DFT results

At the DFT (PBEsol) level, an As substitutional on Ge (As_Ge) in A15 V₃Ge (Pm3̄n) (12.5% As) shows a lattice parameter a of 4.700 Å, an average nearest-neighbor distance at the 12-coordinate dopant site of 2.619 Å and a ΔV_atom/V_atom of -0.180 %.
At the LAK level, Ta₂O₅ (Cmmm) shows a computed electronic band gap of 2.93 eV. Measurements on Ta2O5 (phase not stated) find a band gap of 4.0 eV (n-type).